A 2D form of WSSe (in-plane εxx = εyy = +0.5%) was studied in Stillinger-Weber (force field), where its strain-induced change in total energy equals 0.710 meV/atom and its mean in-plane 2D stress (positive = tensile) equals 0.755 N/m.
Within PBEsol, cubic perovskite rubidium zinc fluoride (-1% biaxial strain parallel to (110)) is found to have a strain-induced change in total energy of 1.489 meV/atom.
Al3Ni2 [R-3m] (+3% biaxial strain in the (11-20) plane) was studied in EAM (force field), where its strain-induced change in total energy equals 9.535 meV/atom and its mean in-plane stress σ∥ (positive = tensile) equals 3.322 GPa.
Within rev-vdW-DF2, ordered MoSe0.5Te1.5 [P-6m2] (+0.5% biaxial strain parallel to (0001)) is found to have a strain-induced change in total energy of 0.503 meV/atom and a mean in-plane stress σ∥ (positive = tensile) of 0.785 GPa.
ordered Cd0.5Mg0.5Ga2O4 [F-43m] (-2% biaxial strain parallel to (001)) was studied in PBEsol, where its strain-induced change in total energy equals 5.132 meV/atom and its mean in-plane stress σ∥ (positive = tensile) equals -3.652 GPa.
Within PET-OMAD-S (machine-learned potential), Co6ZnGeC2 [P4/mmm] (-0.8% biaxial strain parallel to (001)) is found to have a strain-induced change in total energy of 1.971 meV/atom and a mean in-plane stress σ∥ (positive = tensile) of -3.938 GPa.
Bi2Te2Se [R-3m] (-2% biaxial strain in the (0001) plane) was studied in PBE+D3(BJ), where its strain-induced change in total energy equals 5.803 meV/atom and its mean in-plane stress σ∥ (positive = tensile) equals -1.492 GPa.
Within PET-MAD-S 1.6 (machine-learned potential), ordered Cd0.5Hg0.5S0.5Se0.5 [R3m] (-1% biaxial strain parallel to (0001)) is found to have a strain-induced change in total energy of 1.512 meV/atom and a mean in-plane stress σ∥ (positive = tensile) of -0.862 GPa.
Sc2GeSiO7 [Cm] ((001) plane strained biaxially by +3%, remaining dimensions unchanged) was studied in rigid-ion Morse (force field), where its strain-induced change in total energy equals 21.77 meV/atom and its mean in-plane stress σ∥ (positive = tensile) equals 8.867 GPa.
Within PBE, Ba2ZrPbO6 [P4/mmm] (-0.5% biaxial strain parallel to (110)) is found to have a strain-induced change in total energy of 0.737 meV/atom and a mean in-plane stress σ∥ (positive = tensile) of -1.374 GPa.
Within MEAM (force field), TiCo [Pm-3m] (+0.75% biaxial strain parallel to (001)) is found to have a strain-induced change in total energy of 1.434 meV/atom and a mean in-plane stress σ∥ (positive = tensile) of 2.463 GPa.
Within r2SCAN, ordered In0.5Ga0.5P0.5As0.5 [R3m] (-0.75% strain applied along the [0001] axis) is found to have a strain-induced change in total energy of 0.564 meV/atom and a uniaxial stress (+ tensile, − compressive) of -0.948 GPa.
Within LDA, ordered Hg0.5Zn0.5Se [P3m1] (-0.8% biaxial strain parallel to (10-10)) is found to have a strain-induced change in total energy of 0.885 meV/atom and a mean in-plane stress σ∥ (positive = tensile) of -0.734 GPa.
Pb3Zr2TiO9 [Amm2] (-4.5% biaxial strain in the (100) plane, other dimensions held) was studied in PBE, where its strain-induced change in total energy equals 54.10 meV/atom and its mean in-plane stress σ∥ (positive = tensile) equals -15.67 GPa.
Within LDA, ordered In0.25Ga0.75Se0.25S0.75 [P3m1] (-0.8% biaxial strain parallel to (0001)) is found to have a strain-induced change in total energy of 1.203 meV/atom and a mean in-plane stress σ∥ (positive = tensile) of -1.044 GPa.
MnFe3B4 [Pm] ((001) plane strained biaxially by +2%, remaining dimensions unchanged) was studied in PET-OMat-S (machine-learned potential), where its strain-induced change in total energy equals 11.14 meV/atom and its mean in-plane stress σ∥ (positive = tensile) equals 10.60 GPa.
Within MEAM (force field), CoCu [P3m1] ((0001) plane strained biaxially by +1%, remaining dimensions unchanged) is found to have a strain-induced change in total energy of 3.007 meV/atom and a mean in-plane stress σ∥ (positive = tensile) of 4.051 GPa.
Sn3ZnO4 [Pmm2] (-0.75% biaxial strain parallel to (001)) was studied in MACE-MPA-0+D3(BJ) (machine-learned potential), where its strain-induced change in total energy equals 0.896 meV/atom and its mean in-plane stress σ∥ (positive = tensile) equals -1.066 GPa.
Cs2InSbBr6 [Fm-3m] (-3% biaxial strain in the (111) plane, other dimensions held) was studied in r2SCAN, where its strain-induced change in total energy equals 8.431 meV/atom and its mean in-plane stress σ∥ (positive = tensile) equals -1.238 GPa.
Within PET-OMat-S (machine-learned potential), RuPdNi2Ge4 [Pm] (-2.25% biaxial strain in the (001) plane) is found to have a strain-induced change in total energy of 9.505 meV/atom and a mean in-plane stress σ∥ (positive = tensile) of -4.662 GPa.
Ba2BiTaO6 [R-3] (+2.4% biaxial strain parallel to (10-10)) was studied in PBE (remark: doubtful: the cells may differ in a second way, such as a distortion that only some of them made, so their differences needn't come from the stated change), where its strain-induced change in total energy equals 7.177 meV/atom and its mean in-plane stress σ∥ (positive = tensile) equals 3.752 GPa.
ordered Ta0.5Nb0.5MoP2 [Amm2] (+3% biaxial strain parallel to (001)) was studied in MACE-MPA-0 (machine-learned potential), where its strain-induced change in total energy equals 32.20 meV/atom and its mean in-plane stress σ∥ (positive = tensile) equals 10.90 GPa.
Within LCBOP (force field), a sheet of C (-1% biaxial strain in its plane) is found to have a strain-induced change in total energy of 6.887 meV/atom and a mean in-plane 2D stress (positive = tensile) of -4.342 N/m.
Within EAM (force field), PtCu3Al8 [C222] (-1.5% biaxial strain parallel to (001)) is found to have a strain-induced change in total energy of 1.425 meV/atom and a mean in-plane stress σ∥ (positive = tensile) of -0.995 GPa.
hexagonal lanthanum chloride ((0001) plane strained biaxially by -2.4%, remaining dimensions unchanged) was studied in PET-MAD-S 1.6 (machine-learned potential), where its strain-induced change in total energy equals 6.782 meV/atom and its mean in-plane stress σ∥ (positive = tensile) equals -1.770 GPa.
MgPtO2 [R-3m] (+3% uniaxial strain along [11-20], other dimensions held) was studied in SevenNet-0 (machine-learned potential), where its strain-induced change in total energy equals 2.903 meV/atom and its uniaxial stress (+ tensile, − compressive) equals 2.537 GPa.
ordered Si0.25Ge0.75O2 [Immm] (-1% biaxial strain parallel to (001)) was studied in rigid-ion Morse (force field), where its strain-induced change in total energy equals 3.896 meV/atom and its mean in-plane stress σ∥ (positive = tensile) equals -6.957 GPa.
Within MACE-MPA-0 (machine-learned potential), ordered AlP0.5As0.5 [R3m] (+1% strain applied along the [0001] axis) is found to have a strain-induced change in total energy of 0.912 meV/atom and a uniaxial stress (+ tensile, − compressive) of 1.335 GPa.
Within LDA, zinc-blende gallium nitride (+3% uniaxial deformation along [111], cell otherwise fixed) is found to have a strain-induced change in total energy of 12.43 meV/atom and a uniaxial stress (+ tensile, − compressive) of 11.58 GPa.
Within PBE, LaYN2 [C2/m] (+0.75% shear strain between [010] and [001]) is found to have a strain-induced change in total energy of 0.252 meV/atom and a shear stress of 0.641 GPa.
Ta2Nb4AsP5 [Cm] (+2% uniaxial deformation along [010], cell otherwise fixed) was studied in r2SCAN, where its strain-induced change in total energy equals 6.135 meV/atom and its uniaxial stress (+ tensile, − compressive) equals 6.399 GPa.
ordered Sn0.25Si0.25Ge0.5 [P3m1] (+0.8% biaxial strain parallel to (0001)) was studied in GFN1-xTB (tight binding), where its strain-induced change in total energy equals 1.189 meV/atom and its mean in-plane stress σ∥ (positive = tensile) equals 0.927 GPa.